With r2SCAN meta-GGA, we obtain for the Cu(2p) photoemission peak of D0a Cu3Al (reference: copper, in space group 225) a XPS binding energy referenced to EF of 933.34 eV, a chemical shift of the core level of 0.64 eV, a core-level shift in the initial-state approximation of 0.65 eV and a final-state part of the XPS binding energy shift of -0.01 eV.
Calculations on the Pt(4f) photoemission peak of Pt3In2 intermetallic (space group P63/mmc) (reference: platinum, in space group 225) with r2SCAN meta-GGA yield a XPS binding energy referenced to EF of 71.42 eV, a chemical shift of the core level of 0.35 eV, a core-level shift in the initial-state approximation of -0.36 eV and a final-state part of the XPS binding energy shift of 0.71 eV.
With r2SCAN meta-GGA, we obtain for the Pt(4f) photoemission peak of platinum telluride Pt2Te3 (space group R-3m) (reference: platinum, in space group 225) a XPS binding energy referenced to EF of 72.15 eV, a chemical shift of the core level of 1.08 eV, a core-level shift in the initial-state approximation of 0.42 eV and a final-state part of the XPS binding energy shift of 0.66 eV.
With r2SCAN meta-GGA, we obtain for the C(1s) photoemission peak of MAX-phase Mo2GaC (reference: graphite, in space group 194) a XPS binding energy referenced to EF of 283.72 eV, a chemical shift of the core level of -0.68 eV, a core-level shift in the initial-state approximation of 0.50 eV and a final-state part of the XPS binding energy shift of -1.18 eV.
With r2SCAN meta-GGA, we obtain for the Zn(2p) photoemission peak of TaZn2 intermetallic (space group P63/mmc) (reference: zinc, in space group 194) a XPS binding energy referenced to EF of 1021.22 eV, a chemical shift of the core level of -0.58 eV, a core-level shift in the initial-state approximation of -0.37 eV and a final-state part of the XPS binding energy shift of -0.22 eV.
Calculations on the Y(3d) photoemission peak of yttrium gold telluride Y7Au2Te2 (space group Imm2) (reference: yttrium, in space group 194) with r2SCAN meta-GGA yield a XPS binding energy referenced to EF of 156.26 eV, a chemical shift of the core level of 0.46 eV, a core-level shift in the initial-state approximation of 0.47 eV and a final-state part of the XPS binding energy shift of -0.01 eV.
With r2SCAN meta-GGA, we obtain for the Ge(3d) photoemission peak of vanadium digermanide (VGe2) (space group P6222) (reference: germanium, in space group 227) a XPS binding energy referenced to EF of 28.94 eV, a chemical shift of the core level of -0.42 eV, a core-level shift in the initial-state approximation of -0.06 eV and a final-state part of the XPS binding energy shift of -0.36 eV.
Calculations on the Ga(2p3/2) photoemission peak of Sc2MgGa2 intermetallic (space group P4/mbm) with HSE06 hybrid DFT yield a XPS binding energy referenced to EF of 1112.77 eV.
Calculations on the Ag 3d core level of Ba5Ag5Zn2 (space group C2/m) (reference: silver, in space group 225) with r2SCAN meta-GGA yield a XPS binding energy referenced to EF of 368.62 eV, a chemical shift of the core level of 0.32 eV, a core-level shift in the initial-state approximation of 0.33 eV and a final-state part of the XPS binding energy shift of -0.01 eV.
Calculations on the V 2p core level of C15 TaV2 (space group Fd-3m) (reference: vanadium, in space group 229) with r2SCAN meta-GGA yield a XPS binding energy referenced to EF of 511.77 eV, a chemical shift of the core level of -0.33 eV, a core-level shift in the initial-state approximation of -0.44 eV and a final-state part of the XPS binding energy shift of 0.11 eV.
With r2SCAN meta-GGA, we obtain for the C 1s core level of rock-salt HfC (space group Fm-3m) (reference: graphite, in space group 194) a XPS binding energy referenced to EF of 281.39 eV, a chemical shift of the core level of -3.01 eV, a core-level shift in the initial-state approximation of -1.79 eV and a final-state part of the XPS binding energy shift of -1.22 eV.
Calculations on the Ru(3d5/2) photoemission peak of RuSn2 intermetallic (space group I4/mcm) with HSE06 hybrid DFT yield a XPS binding energy referenced to EF of 277.24 eV.
Calculations on the In(3d5/2) photoemission peak of CuAl2-type AgIn2 with HSE06 hybrid DFT yield a XPS binding energy referenced to EF of 441.39 eV.
Calculations on the Y(3d) photoemission peak of yttrium copper silicide YCuSi (space group P63/mmc) (reference: yttrium, in space group 194) with r2SCAN meta-GGA yield a XPS binding energy referenced to EF of 156.05 eV, a chemical shift of the core level of 0.25 eV, a core-level shift in the initial-state approximation of -0.08 eV and a final-state part of the XPS binding energy shift of 0.32 eV.
Calculations on the In 3d core level of antiperovskite Sc3InN (space group Pm-3m) (reference: indium, in space group 139) with r2SCAN meta-GGA yield a XPS binding energy referenced to EF of 443.51 eV, a chemical shift of the core level of -0.39 eV, a core-level shift in the initial-state approximation of -0.38 eV and a final-state part of the XPS binding energy shift of -0.01 eV.
Calculations on the Sc(2p) photoemission peak of Sc2HfIr3 intermetallic (space group P4/mmm) (reference: scandium, in space group 194) with r2SCAN meta-GGA yield a XPS binding energy referenced to EF of 398.89 eV, a chemical shift of the core level of 0.59 eV, a core-level shift in the initial-state approximation of -0.06 eV and a final-state part of the XPS binding energy shift of 0.65 eV.
Calculations on the Pt(4f) photoemission peak of La3Pt4Zn4 intermetallic (space group Immm) (reference: platinum, in space group 225) with r2SCAN meta-GGA yield a XPS binding energy referenced to EF of 71.69 eV, a chemical shift of the core level of 0.62 eV, a core-level shift in the initial-state approximation of -0.13 eV and a final-state part of the XPS binding energy shift of 0.75 eV.
With r2SCAN meta-GGA, we obtain for the Te(3d) photoemission peak of tsumoite (bismuth monotelluride) (reference: NiTe2, in space group 164) a XPS binding energy referenced to EF of 572.76 eV, a chemical shift of the core level of 0.14 eV, a core-level shift in the initial-state approximation of -0.25 eV and a final-state part of the XPS binding energy shift of 0.39 eV.
With r2SCAN meta-GGA, we obtain for the Ni(2p) photoemission peak of Zr2Ni7 intermetallic (space group C2/m) (reference: NiAl, in space group 221) a XPS binding energy referenced to EF of 852.31 eV, a chemical shift of the core level of -0.49 eV, a core-level shift in the initial-state approximation of -0.19 eV and a final-state part of the XPS binding energy shift of -0.31 eV.
With HSE06 hybrid DFT, we obtain for the W(4f7/2) photoemission peak of TaW intermetallic (space group Fd-3m) a XPS binding energy referenced to EF of 30.39 eV.
With r2SCAN meta-GGA, we obtain for the Ge(3d) photoemission peak of TiSi2-type titanium digermanide (reference: germanium, in space group 227) a XPS binding energy referenced to EF of 28.75 eV, a chemical shift of the core level of -0.61 eV, a core-level shift in the initial-state approximation of -0.26 eV and a final-state part of the XPS binding energy shift of -0.35 eV.
With r2SCAN meta-GGA, we obtain for the Rh 3d core level of La4Rh (space group Pm) (reference: rhodium, in space group 225) a XPS binding energy referenced to EF of 307.03 eV, a chemical shift of the core level of -0.17 eV, a core-level shift in the initial-state approximation of -0.58 eV and a final-state part of the XPS binding energy shift of 0.41 eV.
Calculations on the Pt(4f7/2) photoemission peak of MnP-type platinum silicide with HSE06 hybrid DFT yield a XPS binding energy referenced to EF of 71.94 eV.
Calculations on the N(1s) photoemission peak of titanium vanadium nitride Ti7VN8 (space group Fm-3m) (reference: TiN, in space group 225) with r2SCAN meta-GGA yield a XPS binding energy referenced to EF of 397.14 eV, a chemical shift of the core level of -0.03 eV, a core-level shift in the initial-state approximation of -0.03 eV and a final-state part of the XPS binding energy shift of 0.00 eV.